Computed values

polar orthorhombic (Pca21) Hf0.5Zr0.5O2 with Y on 6.25% of the cation sites and Cl on 3.12% of the anion sites, stress-free, one quasi-random Hf15Zr15Y2O62Cl2 cell, single domain, axis 1 the long one and 3 along the polarization as counted from fluorite; GGA-PBEsol (remark: not checked against measurements); elastic constant C11: 353 GPa; elastic constant C22: 350 GPa; elastic constant C33: 343 GPa; elastic constant C23: 117 GPa; elastic constant C13: 103 GPa; elastic constant C12: 138 GPa